First-principles data

an extra B atom in amorphous TiN (mean over cells) was studied in r2SCAN meta-GGA (remark: not checked against measurements; the glass itself settled at a site, which makes this unsure; a most stable site has a host atom moved to another place, and a lower one may have been missed; an unconverged hop may be higher; a learned potential made the glass), where its zero-point vibrational energy correction to the activation energy of diffusion equals -0.01 eV.

Within r2SCAN meta-GGA, an added sulfur atom in amorphous WN (ensemble average over cells) (remark: not checked against measurements; an unconverged hop may be higher; the glass itself settled at a site, which makes this unsure; a most stable site has a host atom moved to another place, and a lower one may have been missed; a learned potential made the glass) is found to have a zero-point vibrational energy correction to the activation energy of diffusion of -0.01 eV.